First-principles data

orthorhombic Mg₂CrMoO₈ [Amm2, No. 38] / PBEsol / Mo–neighbour distance averaged over the 4 closest atoms 1.768 Å
Pb4MoWO10 [Cm] / PBE / Mo–neighbour distance averaged over the 4 closest atoms 1.784 Å / W–neighbour distance averaged over the 4 closest atoms 1.802 Å